First-principles data

- rhombohedral NbP6O12 (R-3), +2.4% equibiaxial strain in (0001), other strain components zero: r2SCAN+D3(BJ) mean NN distance 1.632 Å, minimum first-shell distance around P 1.593 Å, distance from P to its farthest first-shell neighbor 1.653 Å
- monoclinic ScHf2VC4 (P2/m), fixed ScHf2TaC4 cell: r2SCAN meta-GGA mean NN distance 2.257 Å, average V-site bond length (6 nearest neighbors) 2.232 Å
- orthorhombic VAu2 (Cmcm), -1.5% equibiaxial strain in (001), other strain components zero: DFT (PBEsol) (remark: doubtful: the cell's symmetry or starting geometry may have kept it from a lower structure) mean NN distance 2.713 Å, minimum first-shell distance around V 2.713 Å, distance from V to its farthest first-shell neighbor 2.789 Å
- HfMo5 (Cmmm), on the lattice of VMo5: r2SCAN meta-GGA mean NN distance 2.680 Å, average Hf-site bond length (8 nearest neighbors) 2.726 Å
- Sc6RuTe2 (P-62m), -2.25% uniaxial strain along [1-100], other dimensions held: r2SCAN meta-GGA mean NN distance 2.805 Å, minimum first-shell distance around Sc 2.573 Å, distance from Sc to its farthest first-shell neighbor 3.448 Å
- tetragonal Mg2Sc2Ti (I4/mmm), +2.25% shear, axes [001] and [110]: r2SCAN meta-GGA mean NN distance 3.023 Å, minimum first-shell distance around Ti 2.998 Å, distance from Ti to its farthest first-shell neighbor 3.199 Å
- LuHfN2 (R-3m), on the lattice of YHfN2: DFT (PBEsol) mean NN distance 2.300 Å, average Lu-site bond length (6 nearest neighbors) 2.379 Å
- Fe4CoBi4 (I4/m), on the lattice of Fe4CoSb4: r2SCAN meta-GGA mean NN distance 2.548 Å, average Bi-site bond length (6 nearest neighbors) 2.783 Å
- tetragonal Pd3Co3Pt2Ni2 (P4mm), fixed Fe3Co3Pt2Ni2 cell: DFT (PBEsol) mean NN distance 2.476 Å, average Pd-site bond length (8 nearest neighbors) 2.481 Å
- rhombohedral ScHI2 (R3m), +1.5% shear, axes [1-100] and [0001]: HSE06+D3 mean NN distance 2.576 Å, minimum first-shell distance around I 2.965 Å, distance from I to its farthest first-shell neighbor 2.968 Å
- monoclinic Ge2ZnO3 (P21/m), fixed Sn2ZnO3 cell: r2SCAN+rVV10 mean NN distance 2.001 Å, average Ge-site bond length (4 nearest neighbors) 2.107 Å
- tetragonal Cd2HgZn2Te5 (I-4m2), fixed Mg2HgZn2Te5 cell: DFT (PBEsol) mean NN distance 2.702 Å, average Cd-site bond length (4 nearest neighbors) 2.789 Å
- tetragonal AgCu2AsSe4 (I-42m), fixed AgCu2SbSe4 cell: r2SCAN meta-GGA mean NN distance 2.478 Å, average As-site bond length (4 nearest neighbors) 2.455 Å
- Rh4InAl3 (P4/mmm), -3% biaxial strain in the (001) plane, other dimensions held: r2SCAN meta-GGA mean NN distance 2.561 Å, minimum first-shell distance around Al 2.535 Å, distance from Al to its farthest first-shell neighbor 3.097 Å
- B1 ZnO, +1.5% strain along the [001] axis, no transverse cell relaxation: HSE06 hybrid DFT mean NN distance 2.137 Å, minimum first-shell distance around O 2.137 Å, distance from O to its farthest first-shell neighbor 2.169 Å
- PtNi2Cu3 (Amm2), +1.12% shear strain between [001] and [100]: r2SCAN meta-GGA mean NN distance 2.479 Å, minimum first-shell distance around Pt 2.581 Å, distance from Pt to its farthest first-shell neighbor 2.615 Å
- monoclinic Al5Ga3P6Sb2 (Cm), fixed Al5Ga3As6Sb2 cell: r2SCAN meta-GGA mean NN distance 2.463 Å, average P-site bond length (4 nearest neighbors) 2.467 Å
- orthorhombic RhAgCu5Al (Pmm2), +3.38% shear, axes [010] and [001]: r2SCAN meta-GGA mean NN distance 2.526 Å, minimum first-shell distance around Ag 2.576 Å
- orthorhombic AlBiTe (Cmc21), fixed AlBiSe cell: r2SCAN meta-GGA mean NN distance 2.623 Å, average Te-site bond length (3 nearest neighbors) 2.609 Å
- tetragonal SrCaCo4C4 (I422), fixed SrCaCo4N4 cell: r2SCAN meta-GGA mean NN distance 1.995 Å, average C-site bond length (3 nearest neighbors) 1.760 Å
- Heusler MnPd2In, +3% equibiaxial strain in (001), other strain components zero: DFT (PBEsol) mean NN distance 2.786 Å, minimum first-shell distance around In 2.786 Å, distance from In to its farthest first-shell neighbor 2.786 Å
- monoclinic Co5Pd2 (C2/m), fixed Co5Ni2 cell: DFT (PBEsol) mean NN distance 2.414 Å, average Pd-site bond length (12 nearest neighbors) 2.455 Å
- trigonal LaTiAl2O6 (P-3m1), fixed LaLuAl2O6 cell: DFT (PBEsol) mean NN distance 1.955 Å, average Ti-site bond length (6 nearest neighbors) 2.198 Å
- hexagonal CaHgAs (P63mc), fixed CaAuAs cell: DFT (PBEsol) mean NN distance 2.761 Å, average Hg-site bond length (3 nearest neighbors) 2.682 Å